- hexagonal SnInY₄C₂ (#187), Ge replacing In (Ge_In), site fraction 1/4: LDA (remark: doubtful: it includes the strain energy of another functional's geometry) substitutional energy -0.19 eV
- A15 AuTa₃ (#223), Y replacing Au (Y_Au), site fraction 1/8: BLYP (remark: doubtful: it includes the strain energy of another functional's geometry) substitutional energy 1.72 eV
- SiO2 (C2/m), H substituting for O (site 4 of 8), 1 in 24: HSE06 substitutional energy 6.99 eV
- triclinic HPb₂PF₁₀ (#2), Ge replacing Pb (Ge_Pb), site fraction 1/4: MS0 (remark: doubtful: it includes the strain energy of another functional's geometry) substitutional energy 1.03 eV
- cubic Fe₄VSc (#216), W replacing Sc (W_Sc), site fraction 1/4: r2SCAN (remark: doubtful) substitutional energy 1.69 eV
- double perovskite WCdBa₂O₆, Hg replacing Cd (Hg_Cd), site fraction 1/4: HSE06 substitutional energy 2.41 eV
- L12 MnNi3 (Pm-3m), Cd substituting for Mn, 1 in 8: GAM (remark: doubtful: it includes the strain energy of another functional's geometry) substitutional energy 1.46 eV
- monoclinic Al₃Ga₃P₅Sb (#8), Ge replacing Al (Ge_Al) (site 1 of 3), site fraction 1/9: LDA (remark: doubtful: it includes the strain energy of another functional's geometry) substitutional energy 1.89 eV
- MgY2Al (P4/mmm), Ga substituting for Al, 1 in 8: HSE06 substitutional energy -0.28 eV
- tetragonal MnSr₂Te₂F₂ (#115), Bi replacing Mn (Bi_Mn), site fraction 1/4: vdW-DF2 (remark: doubtful: it includes the strain energy of another functional's geometry) substitutional energy 2.01 eV
- ScAuSnS2Se (Cmcm), Pb substituting for Au, 1 in 6: PET-MAD-S 1.6 (machine-learned potential) substitutional energy 0.43 eV
- rock-salt MgSe, Lu replacing Mg (Lu_Mg), site fraction 1/27: HSE06 (remark: doubtful) substitutional energy -0.48 eV
- LaTaO4 (Cmc21), Br substituting for O (site 3 of 4), 1 in 16: MACE-MPA-0+D3(BJ) (machine-learned potential) substitutional energy 4.67 eV
- triclinic Zr₇As₄ (#2), P replacing As (P_As) (site 4 of 4), site fraction 1/16: HSE06 substitutional energy -0.36 eV
- tetragonal Ti₅Ba₂O₉ (#123), Sr replacing Ba (Sr_Ba), site fraction 1/4: MS0 (remark: doubtful: it includes the strain energy of another functional's geometry) substitutional energy -0.02 eV
- rhombohedral AlPd₆Ba₂As (#166), Ga replacing Al (Ga_Al), site fraction 1/4: MACE-MPA-0 (machine-learned potential) substitutional energy 0.24 eV
- hexagonal RuNbZrC (#187), Ti replacing Nb (Ti_Nb), site fraction 1/8: PBEsol substitutional energy -0.42 eV
- Ti4InN2S (P-6m2), Tl substituting for In, 1 in 4: HSE06 substitutional energy 0.48 eV
- rhombohedral BiSbAs₂ (#160), Ge replacing Sb (Ge_Sb), site fraction 1/7: vdW-DF2 substitutional energy 0.13 eV
- B1 InP, N replacing P (N_P), site fraction 1/16: MACE-MPA-0 (machine-learned potential) substitutional energy 1.17 eV
- monoclinic Sn₃O₄ (#14), Co replacing Sn (Co_Sn) (6-fold site), site fraction 1/12: rVV10 (remark: doubtful) substitutional energy 2.94 eV
- Y8GaTe4S3 (R-3m), P substituting for Te (site 1 of 2), 1 in 8: LDA (remark: doubtful: it includes the strain energy of another functional's geometry) substitutional energy -0.40 eV
- rhombohedral AlCu₃Ag₄ (#160), In replacing Ag (In_Ag) (site 1 of 4), site fraction 1/16: PBEsol substitutional energy -0.28 eV
- monoclinic In₂Ag₂Se₃Te (#5), Br replacing Te (Br_Te), site fraction 1/4: optPBE-vdW substitutional energy -0.27 eV